First-principles data

| Crystal | Space group | Case | Method | Remark | Result | measured |
|---|---|---|---|---|---|---|
| Ti3Mo2Cu | P4/mmm | - | optPBE-vdW | - | lowest optical phonon at the zone centre (negative if imaginary) 66.83 cm⁻¹ | - |
| roquesite (CuInS2) | - | - | CAM-B3LYP | - | theoretical band gap 3.84 eV | band gap = 1.55 eV (chalcopyrite, direct) |
| ordered Hg0.75Zn0.25S0.5Te0.5 | Amm2 | - | r²SCAN | - | volume 28.8 Å³/atom | - |
| NbRe4 | I4/mmm | - | MS-B86bl | - | volume 15.2 Å³/atom | - |
| SrNiF6 | R-3m | -4.5% biaxial strain in the (11-20) plane, other dimensions held | GGA-PBEsol | without LO-TO splitting | top optical phonon 664 cm-1 | - |
| famatinite-type Cu3AsSe4 | - | uniaxial [001] strain of +1.6% | r²SCAN | - | lattice constant a 5.532 Å; lattice constant c 11.23 Å; density 5.618 g/cm³; mean distance to the nearest neighbour 2.396 Å; shortest distance from Cu to its first shell of neighbours 2.384 Å; longest distance from Cu to its first shell of neighbours 2.404 Å | unstrained Cu3AsSe4 (I-42m): a = 5.57, c = 10.957 Å (298 K), density = 5.61 g/cm³ |
| CdCu2SiSe4 | I-42m | - | GGA-PBEsol | - | volume 21.9 Å³/atom | - |
| ordered GaP0.75As0.25 | P3m1 | -1% equibiaxial strain in (11-20) | r2SCAN+D4 | doubtful | mean electronic relative permittivity 9.510; long-wavelength refractive index (mean over directions) 3.084 | - |
| HgCu4 | I4/m | - | HSE06 | - | theoretical band gap 0.00 eV | - |
| KNa2BiBr6 | R3 | - | HSE06 | - | theoretical band gap 4.52 eV | - |
| ordered Cs0.5Rb0.5LiS | P4mm | - | Hartree-Fock | doubtful: the cell isn't fully relaxed | volume 27.7 Å³/atom | - |
| SrSn4Se2S3 | Imm2 | - | r²SCAN | - | highest zone-centre vibration of the computed cell 225.6 cm⁻¹ | - |
| Mg2ZnSTe2 | Imm2 | - | MS2 | - | volume 28.0 Å³/atom | - |
| ordered Al0.5Ga0.5P0.25As0.75 | Pmm2 | - | PET-OMAD-S (machine-learned potential) | without LO-TO splitting | top optical phonon 408 cm-1 | - |
| ordered AgZnAl0.5Ga0.5Te3 | P1 | - | GGA-PBEsol | - | lowest optical phonon at the zone centre (negative if imaginary) 32.38 cm⁻¹ | - |
| chalcopyrite CdGeP2 | - | -3% equibiaxial strain in (110) | MACE-MPA-0 (machine-learned potential) | without LO-TO splitting | top optical phonon 348 cm-1 | - |